Calculated properties

| Formula | Space group | Theory | Elastic constant C44 [GPa] | Poisson's ratio (Hill average) |
|---|---|---|---|---|
| Mg2GeSiAs4 | I-42m | PBEsol | 25.61 | 0.342 |